First-principles data

Al4ZrTiO10 in Amm2 by MACE-MPA-0 (machine-learned potential) → bulk modulus 163 GPa
AlGaTe3 in Cc by LDA → bulk modulus 31 GPa